{"compound": "Ru2Nb", "space_group": "Fd-3m, No. 227", "method": "MACE-MPA-0 (machine-learned potential)", "softest optical mode frequency at q = 0 (negative if unstable) [cm^-1]": -74.68}
{"compound": "PbSnGe3Si3", "space_group": "Pm, No. 6", "system": "ε_biax = -0.8% in the (001) plane", "method": "PBEsol", "lattice parameter a [angstrom]": 7.112, "unit-cell edge length b [angstrom]": 4.102, "lattice constant c [angstrom]": 7.190, "density [g/cm3]": 5.284, "average nearest-neighbor distance [angstrom]": 2.476, "smallest first-neighbour distance of germanium [angstrom]": 2.417}
{"compound": "TiMo2Al9", "space_group": "Fmmm", "method": "PET-OMAD-S (machine-learned potential)", "ΔHf [eV/atom]": -0.33}
{"compound": "ZnCu2GeS3Te", "space_group": "Cm, No. 8", "system": "shear strain of +1.5% between the [001] and [010] directions", "method": "HSE06", "softest optical mode frequency at q = 0 (negative if unstable) [cm^-1]": 71.46}
{"compound": "BaCuAs2", "space_group": "Cmcm", "system": "-0.5% biaxial strain in the (001) plane", "method": "LDA", "DOS near EF (about ±0.2 eV) [states/eV per atom]": 0.342}
{"compound": "CaSr3S2O2", "space_group": "P4/mmm, No. 123", "method": "rSCAN", "remark": "doubtful: the cell and its end members may not have kept one structure", "formation energy referenced to the Pm-3m phases of Sr3CaO4 and Sr3CaS4 [meV/atom]": 282.4}
{"compound": "ZnHg4Se2Te3", "space_group": "Imm2, No. 44", "method": "PET-OMAD-S (machine-learned potential)", "bulk modulus B0 [GPa]": 46}
{"compound": "ZnPdRuY2", "space_group": "Imm2, No. 44", "method": "r²SCAN", "density [g/cm3]": 7.418, "average nearest-neighbor distance [angstrom]": 2.698, "lattice parameter a [angstrom]": 4.127, "unit-cell edge length b [angstrom]": 8.302, "lattice constant c [angstrom]": 5.889, "Pd-site bond length averaged over the 10 nearest neighbours [angstrom]": 2.905}
{"compound": "ZrIn2F6", "space_group": "P-3m1, No. 164", "system": "ε_biax = -3.6% in the (0001) plane, all other strains zero", "method": "r2SCANh", "calculated bandgap [eV]": 4.05}
{"compound": "TlCoSi", "space_group": "P2_1/m, No. 11", "method": "LDA", "softest optical mode frequency at q = 0 (negative if unstable) [cm^-1]": 57.35}
{"compound": "Rb4Au4Se2TeS", "space_group": "Imm2", "method": "r²SCAN", "longest Te–X distance (X = first-shell neighbor) [angstrom]": 2.591}
{"compound": "Ti2HfN2", "space_group": "Immm, No. 71", "system": "at 7.5 GPa", "method": "vdW-DF3-opt2", "calculated bandgap [eV]": 0.00}